Calculated properties

one-shot HSE06 on r2SCAN+rVV10 orbitals and geometries gives an m-Hf0.5Zr0.5O2 (-111) slab in vacuum (P21/c, 6 cation layers) (Hf and Zr in alternate planes, 2×1 cell, bare, doped with 1 Si for Hf per 88 Å² cell, dopants in the outermost cation layer) (remark: not checked against measurements) an energy to dissolve Si, consuming low cristobalite and producing monoclinic HfO2 of 0.962 eV per Si.